Calculated properties

crystal; case; theory; remark; reaction energy (final less initial state) [eV]
regular O site near the interface between amorphous InGaZnO4 and amorphous SiO2 on top of it; 5.6 Å into the amorphous SiO2 from interface 2, total charge +1, reaction: among the atoms of O-H, a step that breaks O-H and forms O-H; r2SCAN; "one path at one site in one model; the end is hardly a minimum; not checked against measurements"; 0.44
SiO2 layer on Si0.75Ge0.25(001) strained to match silicon in-plane; Si dangling bond (backed by two Si and one Ge, a model of the Pb1 centre) near the interface, 1.0 Å into the Si0.75Ge0.25 from interface 1, total charge 0, reaction: Si• + HCl → Si-Cl + H; RPBE; "one path at one site in one model; not checked against measurements"; 1.48